At the r2SCAN+rVV10 level, a free-standing h-BN monolayer with one N vacancy and one Br atom on its surface (the relaxed defect's two sides differ, and one is called the upper, at the transition state for passing through) shows a height above the sheet's mid-plane of -0.19 Å, a Bader charge on Br of -0.70 e, a magnetic moment in the PAW sphere of Br of 0.05 μB, a nearest-neighbor distance from guest Br to sheet B of 1.86 Å, a maximum atomic displacement Δr_max within the membrane of 1.54 Å and a sheet deformation energy of 4.57 eV.

At the r2SCAN+rVV10 level, one Ru atom on free-standing monolayer 1H-MoS2 with one S vacancy in the upper face (where it lands from below) (remark: this method missed its lab check) shows a Δz from the sheet mid-plane (positive upward) of -2.69 Å.

According to r2SCAN+rVV10, one yttrium atom on an unsupported 1H-phase MoSe2 monolayer with one selenium vacancy on the upper side (where it lands from above) (remark: this method missed its lab check) has a Δz from the sheet mid-plane (positive upward) of 2.25 Å.

According to r2SCAN+rVV10, an isolated Rh adatom on free-standing 1H-phase monolayer MoS2 with one S vacancy in the top surface, strained biaxially by +2% (tensile) (at the transition state for passing through) has a Δz from the sheet mid-plane (positive upward) of -0.66 Å, a Bader charge of Rh of -0.05 e, a μ_Rh (Hirshfeld) of 0.11 Bohr magnetons, a spin moment of the whole cell (N↑ − N↓) of 1 Bohr magnetons, a nearest-neighbor Rh–S distance of 2.21 Å and a nearest-neighbor Rh–Mo distance of 2.37 Å.

At the r2SCAN+rVV10 level, one Ti atom on unsupported monolayer h-BN with one missing N atom (where it lands from above) (remark: this method missed its lab check) shows a Δz from the sheet mid-plane (positive upward) of 1.80 Å.

According to r2SCAN+rVV10, one Pd atom on free-standing monolayer 1H-MoTe2 with one Te vacancy in the upper face (at the transition state for passing through) has a Δz from the sheet mid-plane (positive upward) of -2.10 Å, a Bader charge of Pd of -0.29 e, a μ_Pd (Hirshfeld) of 0.00 Bohr magnetons, a spin moment of the whole cell (N↑ − N↓) of 0 Bohr magnetons, a nearest-neighbor Pd–Te distance of 2.43 Å and a nearest-neighbor Pd–Mo distance of 2.55 Å.

At the r2SCAN+rVV10 level, one nickel atom on an unsupported 1H-phase WS2 monolayer with one sulfur vacancy on the upper side (at the transition state for passing through) shows a Δz from the sheet mid-plane (positive upward) of -0.07 Å, a Bader charge of Ni of 0.04 e, a μ_Ni (Hirshfeld) of 0.00 Bohr magnetons, a spin moment of the whole cell (N↑ − N↓) of 0 Bohr magnetons, a nearest-neighbor Ni–W distance of 2.18 Å and a nearest-neighbor Ni–S distance of 2.29 Å.

At the r2SCAN+rVV10 level, one palladium atom on an unsupported 1H-phase MoSe2 monolayer with one selenium vacancy on the upper side (at the transition state for passing through) shows a Δz from the sheet mid-plane (positive upward) of 0.37 Å, a Bader charge of Pd of -0.21 e, a μ_Pd (Hirshfeld) of 0.00 Bohr magnetons, a spin moment of the whole cell (N↑ − N↓) of 0 Bohr magnetons, a nearest-neighbor Pd–Mo distance of 2.34 Å and a nearest-neighbor Pd–Se distance of 2.43 Å.

At the r2SCAN+rVV10 level, Ru adatom on a free-standing GaS monolayer containing a single top-layer S vacancy (where it lands from below) (remark: this method missed its lab check) shows a Δz from the sheet mid-plane (positive upward) of -3.84 Å.

According to r2SCAN+rVV10, one Mn atom on free-standing monolayer 1H-WSe2 with O in place of one Se of the upper face (where it lands from above) (remark: this method missed its lab check) has a Δz from the sheet mid-plane (positive upward) of 3.00 Å.

According to r2SCAN+rVV10, h-BN monolayer, free-standing, with a 21.8° tilt grain boundary of 5- and 7-membered rings with like-atom N-N bonds, and one Ru atom (at the transition state for passing through) (remark: the highest hop lies on one face, not in the crossing) has a Δz from the sheet mid-plane (positive upward) of 1.88 Å, a Bader charge of Ru of 0.38 e, a μ_Ru (Hirshfeld) of 1.98 Bohr magnetons, a spin moment of the whole cell (N↑ − N↓) of 2 Bohr magnetons, a nearest-neighbor Ru–N distance of 1.96 Å and a nearest-neighbor Ru–B distance of 2.20 Å.

According to r2SCAN+rVV10, one gold atom on free-standing monolayer 1H-WSe2 with a vacancy of one tungsten and three of its selenium neighbours (cut from the upper face) (at its deepest site) has a Δz from the sheet mid-plane (positive upward) of -0.47 Å, a Bader charge of Au of -0.22 e, a μ_Au (Hirshfeld) of 0.03 Bohr magnetons, a spin moment of the whole cell (N↑ − N↓) of 1 Bohr magnetons, a nearest-neighbor Au–Se distance of 2.48 Å and a nearest-neighbor Au–W distance of 2.94 Å.

At the r2SCAN+rVV10 level, one Cu atom on free-standing monolayer GaSe with one Se vacancy in the upper face (where it lands from below) (remark: this method missed its lab check) shows a Δz from the sheet mid-plane (positive upward) of -2.18 Å.

According to r2SCAN+rVV10, one antimony atom on an unsupported 1H-phase MoSe2 monolayer with one selenium vacancy on the upper side (where it lands from below) (remark: this method missed its lab check) has a Δz from the sheet mid-plane (positive upward) of -4.21 Å.

At the r2SCAN+rVV10 level, Cr single atom + V_S(top) in free-standing 1T-ZrS2 monolayer (where it lands from above) (remark: this method missed its lab check) shows a Δz from the sheet mid-plane (positive upward) of 2.28 Å.

According to r2SCAN+rVV10, an isolated Ar atom on unsupported monolayer MoS2 (1H phase) with one upper-surface S vacancy (in its physisorption well on the upper side) has a height above the sheet's mid-plane of 4.04 Å, an in-plane distance from the defect centre of 0.03 Å, a Bader charge on Ar of -0.01 e, a nearest-neighbor distance from guest Ar to sheet S of 3.90 Å, a nearest-neighbor distance from guest Ar to sheet Mo of 4.40 Å and a maximum atomic displacement Δr_max within the membrane of 0.00 Å.

At the r2SCAN+rVV10 level, one ruthenium atom on free-standing monolayer 1H-WSe2 with a vacancy of one tungsten and three of its selenium neighbours (cut from the upper face) (where it lands from above) (remark: this method missed its lab check) shows a Δz from the sheet mid-plane (positive upward) of -0.04 Å.

According to rev-vdW-DF2, one yttrium atom on an unsupported 1H-phase NbS2 monolayer with one sulfur vacancy on the upper side (at the transition state for passing through) has a Δz from the sheet mid-plane (positive upward) of 0.04 Å, a Bader charge of Y of 1.73 e, a μ_Y (Hirshfeld) of 0.00 Bohr magnetons, a spin moment of the whole cell (N↑ − N↓) of 0 Bohr magnetons, a nearest-neighbor Y–S distance of 2.52 Å and a nearest-neighbor Y–Nb distance of 3.25 Å.

At the r2SCAN+rVV10 level, one W atom on free-standing monolayer 1H-MoS2 with two neighbouring S vacancies in the upper face (where it lands from above) (remark: this method missed its lab check) shows a Δz from the sheet mid-plane (positive upward) of 1.75 Å.

According to r2SCAN+rVV10, one silver atom on an unsupported 1H-phase MoSe2 monolayer with one selenium vacancy on the upper side (at the transition state for passing through) has a Δz from the sheet mid-plane (positive upward) of -2.08 Å, a Bader charge of Ag of 0.20 e, a μ_Ag (Hirshfeld) of 0.01 Bohr magnetons, a spin moment of the whole cell (N↑ − N↓) of 1 Bohr magnetons, a nearest-neighbor Ag–Se distance of 2.38 Å and a nearest-neighbor Ag–Mo distance of 2.77 Å.

At the r2SCAN+rVV10 level, one magnesium atom on an unsupported 1H-phase WSe2 monolayer with one selenium vacancy on the upper side (where it lands from below) (remark: this method missed its lab check) shows a Δz from the sheet mid-plane (positive upward) of -3.54 Å.

According to r2SCAN+rVV10, K/1H-WSe2 free-standing monolayer with two adjacent top-face Se monovacancies (one K atom) (at the transition state for passing through) has a Δz from the sheet mid-plane (positive upward) of -1.18 Å, a Bader charge of K of 0.65 e, a μ_K (Hirshfeld) of 0.04 Bohr magnetons, a spin moment of the whole cell (N↑ − N↓) of 1 Bohr magnetons, a nearest-neighbor K–Se distance of 2.63 Å and a nearest-neighbor K–W distance of 2.72 Å.

At the r2SCAN+rVV10 level, single Na atom on free-standing monolayer 1H-MoSe2 with one Se of the top layer substituted by O (where it lands from below) (remark: this method missed its lab check) shows a Δz from the sheet mid-plane (positive upward) of -3.76 Å.

At the r2SCAN+rVV10 level, one Na atom on free-standing monolayer 1T-PtSe2 with one Pt vacancy (where it lands from above) (remark: this method missed its lab check) shows a Δz from the sheet mid-plane (positive upward) of 2.79 Å.